Calculated properties

Measurements on the (110) surface of InSb (F-43m) find an ionisation energy of 4.84 eV (single crystal, (110) face, 1x1 surface). Calculations on the zinc-blende InSb(1 1 0) surface (d_slab = 13.8 Å) with LAK yield an ionization potential (IP) of 4.70 eV.